Simulation summary

At the r2SCAN+D3(BJ) level, Sb6S4Se2Te3 (space group Cm) (remark: doubtful) shows a hole effective mass m_h* harmonically averaged over directions of 0.255 mₑ.
At the r2SCAN level, Mg4WTe3O16 (space group C2) (-3% biaxial strain in the (001) plane, other dimensions held) (remark: doubtful) shows a hole effective mass m_h* harmonically averaged over directions of 6.249 mₑ.